Calculated properties

Ca3BiN(100) on a Sr4P2O(001) substrate
functional: r2SCAN+rVV10
work of separation (WoS): 0.988 J/m2
d_min (film–substrate): 2.36 Å
interface dipole barrier: 0.213 eV

Ir(001) coating on WO3(−101)
functional: r2SCAN+rVV10
remark: this method failed a lab check: a work of adhesion's change between two substrates
interfacial cleavage energy: 0.820 J/m2
adhesion work (no more than twice the surface energy of the metal): 0.819 J/m2
contact angle θ: 140 deg

SnF4(001) on an InSe(0001) [P-6m2] substrate
functional: r2SCAN+rVV10
work of separation (WoS): 0.163 J/m2
d_min (film–substrate): 2.94 Å
interface dipole barrier: 1.44 eV

Mg2Ge(110) on a CuInS2(110) substrate
functional: r2SCAN+rVV10
work of separation (WoS): 1.09 J/m2
d_min (film–substrate): 2.33 Å
interface dipole barrier: -0.748 eV